Calculated properties

Crystal & Symmetry & Theory & Cell volume per atom [Å3/atom] \\
\hline
cesium scandium oxide CsScO$_2$ & R$\bar{3}$m & DFT (r2SCAN) & 16.1 \\
Ca-Pr-Pd compound CaPrPd$_6$ & P4/mmm & DFT (r2SCAN) & 17.8 \\
titanium sulfide Ti$_{15}$S$_{16}$ & Cm & DFT-PBEsol & 14.8 \\
LiZr2Bi3 & P-4m2 & r2SCAN+rVV10 & 24.4 \\
Ba4Sn2O & P21/m & r2SCAN+rVV10 & 38.4 \\
Fe6 Ge2 P1 & P$\bar{6}$2m & DFT (r2SCAN) & 12.0 \\
Al4 As4 Mg1 Te1 & Cmc2$_1$ & r2SCAN+rVV10 & 24.4 \\
ordered Mg$_{0.5}$Cd$_{0.5}$S & R$\bar{3}$m & DFT (r2SCAN) & 18.9 \\
CsZn4(BO3)3 & P2/c & DFT (r2SCAN) & 13.1 \\
Mg16Sn8Ge8AsN31 & P1 & HSEsol & 12.8 \\
platinum titanium oxide PtTi$_9$O$_{20}$ & I$\bar{4}$ & DFT (r2SCAN) & 11.5 \\
yttrium ruthenium aluminum boride YRu$_2$Al$_2$B & P4/mmm & DFT (r2SCAN) & 15.8 \\